r2SCAN meta-GGA run on CuVO3 (space group Im-3) finished: bulk modulus = 242 GPa
r2SCAN+rVV10 run on BaHgNpBr6 (space group P312) finished: mean Bader charge (Ba) = 1.58 e, mean Bader charge (Hg) = 0.06 e, mean Bader charge (Np) = 2.13 e, mean Bader charge (Br) = -0.63 e